[r2SCAN-D4/SMD//B3LYP-D4] water-only wet etch step on an oxidized Zr nitride surface (cluster Zr(OH)3-NHZr(OH)3, Zr-N bond hydrolyzed), hydrolysis pathway, in pure water, 3 extra water molecules treated explicitly (remark: this method missed its lab check; rough, as its top isn't a saddle; the metal has fewer neighbors than in many solids, so may react far more easily than its film; the metal may hold too few waters; ωB97M-V's barriers on metals are below measured ones; forms with a further bridge, which can be much lower, were left out): maximum Gibbs energy rise from the reactants or any minimum to a later transition state at 25 °C = 40.9 kJ/mol, log10 of the Eyring rate constant per bond (s⁻¹) in pure water at 25 °C = 5.6
[rev-vdW-DF2] atomic I coadsorbed with 11.8 preadsorbed O atoms per nm² on Ru(0001), slab area 1.02 × 10⁻¹⁴ cm² per cell: sum of net atomic Bader charges over the adsorbate = 0.02 e, Δφ on adsorption = -0.60 eV, maximum harmonic vibrational wavenumber of the adsorbate = 131 1/cm
[r2SCAN] SiO2 on Si0.75Ge0.25(001) coherently strained to Si, Si dangling bond (backed by two Si and one Ge, a model of the Pb1 centre) near the interface, depth in Si0.75Ge0.25 = 1.0 Å, relative to interface 1 (remark: one site in one model; shallow levels aren't counted): most stable defect charge state with the Fermi energy at the valence-band maximum of Si0.75Ge0.25 = 0.00 e, stable charge state at the CBM of Si0.75Ge0.25 = -1 e
[HSE06//r2SCAN+rVV10] hydroxylated (-111) surface of monoclinic HfO2 (2.3 μ1-OH and 2.3 bridging OH per nm²) with 0.8 HCl per nm² adsorbed, reaction HCl(g) → HCl(surface, split or whole), periodic surface cell, 1.31 nm² in area (remark: not checked against measurements): mean differential reaction energy over the range from zero to this coverage = -1.68 eV
[ωB97X-D3(BJ)] gaseous SeH(NEtMe)⁻, doublet, in loosely held pieces, anion of: (ethylmethylamido)hydridoselenium: Se-H distance (min.) = 1.472 Å, distance between the selenium and nitrogen atoms = 4.337 Å
[HSE06 ΔSCF on r2SCAN+rVV10 geometries] clean (101)-oriented anatase-type TiO2 surface, surface O atom (bonded to 2 Ti, and to Mo of the adsorbate; 0.2 Å above the adsorbate-free surface's top heavy atom) beside the adsorbed product of the step MoO2Cl2 → MoO2Cl* + Cl*, adsorbed at a surface density of 0.86 × 10¹⁴ per cm² (remark: its lab check passed, but had no case like this; the product may have lower forms): O 1s binding energy (referenced to the vacuum level of the adsorbate-free surface, calibrated to one measured line) = 536.77 eV, O 1s chemical shift referenced to the substrate's own O 1s line = 1.13 eV
[r2SCAN+rVV10] (0001) LaF3 surface, reaction La(OCH3)3* → La vacancy + La(OCH3)3(g) at a top La atom (originally bonded to 9 F), periodic surface cell, 1.33 nm² in area (remark: not checked against measurements): ΔE_des of the etch product = 6.59 eV
[r2SCAN+rVV10//rev-vdW-DF2] CHNC* decomposition to CH* + CN* on an Si-terminated IrSi(011) slab with axes labelled so that b < a < c (remark: not checked against measurements): reaction energy with each species adsorbed separately = 0.38 eV
[B3LYP-D4/C-PCM] aqueous cleavage of the Si-O bond of SiF3-OB(OH)3⁻ (a cluster model of borosilicate glass) by F⁻, associative attack at 1 molar etchant, with 3 more water molecules included explicitly (remark: this method missed its lab check; continuum solvation is poor at so high a charge): Gibbs energy change at 25 °C on going from the structure at the foot of the ωB97M-V barrier to the one at its top = 49.6 kJ/mol
[r2SCAN] W (Im-3m, no. 229), W-site Mo at the energy barrier top for 1/2[11-1] shear on (112): Bader charge of Mo at the site nearest the fault plane = 0.11 e, nearest-neighbour distance of Mo at the site closest to the fault plane = 2.711 Å, molybdenum Bader net charge away from the fault (bulk-like site) = 0.16 e, shortest bond length of Mo in the bulk-like region away from the fault = 2.742 Å, defect relaxation volume away from the fault, in the bulk-like region = -0.2 Å^3
[r2SCAN] amorphous In-Ga-O with In:Ga = 1:5, In atom (bonded to 6 O; to 5 O without the defect; 3.92 Å from the defect) at interstitial H (charge -1; as H on metal; nearest metals Ga at 1.7 Å, Ga at 1.8 Å, Ga at 2.3 Å, Ga at 2.8 Å and In at 3.3 Å) (remark: such values missed their lab check, which had only other elements; a learned potential made the glass; usually not the lowest form at this charge): indium-115 quadrupolar coupling C_Q = 308 MHz, asymmetry parameter η of the electric field gradient tensor = 0.87
[r2SCAN+rVV10] Si(100)-(2×1) with 0.5 ML OH and 0.5 ML H, one of each per dimer, every OH on the same side of the dimer row, reaction O-H* + O-Si(SiCl3)Cl2* → (O)2Si(SiCl3)Cl* + HCl (later ligand exchange; following O-H* + Si2Cl6 → O-Si(SiCl3)Cl2* + HCl; the grafted Si is bonded to one O of the surface; SiCl3 = trichlorosilyl), slab model with a 1.18 nm² lateral cell (remark: may be largely strain): zero-point energy correction to the reaction energy to the separated products = -0.11 eV
[r2SCAN+rVV10//rev-vdW-DF2] reaction step RhCl3* + Al(N(CH3)2)3* → RhCl2* + Al(N(CH3)2)3Cl* on RhAl(110) with both Al and Rh in the terminating layer (remark: the same calculation in rev-vdW-DF2 missed its lab check; only an estimate, as no saddle converged): activation barrier with respect to the separately adsorbed reactants = 0.35 eV
[r2SCAN+rVV10] (0001)-oriented β-Si3N4 covered by OH and NH species at respective areal densities of 6.0 and 6.0 per nm², etch step (*N)2SiF2 + HF(g) + NH3(g) → (*N)SiF3 + *NH + NH3(g) (HF breaking the Si-N back bond, with NH3 as the proton's relay; once the site has reacted with 1 HF; the site also has a dative bond to *NH2), simulation box with 1.50 nm² in-plane area (remark: a lower adsorbed state, with the proton already passed, may exist; a proton is already shared or passed in the adsorbed state; the saddle covers only a later part of the step; the surface is metastable, as it has a lower form): ZPE correction to E_a (adsorbed state → TS) = 0.02 eV
[r2SCAN+rVV10] wurtzite AlN co-doped with Zn (8.33% of cation sites) and Hf (8.33% of cation sites), (0001) thin film under 0% biaxial strain, one quasirandom Al40Zn4Hf4N48 supercell: effective coordination number of nitrogen = 3.9, mean bond distance of N to its bonded neighbours = 1.911 Å
[RPBE//rev-vdW-DF2] the reaction Ti(NH3)F3* → TiF3* + NH3* on N/Ti-terminated TiN(100): transition-state energy relative to the adsorbed reactant = 0.67 eV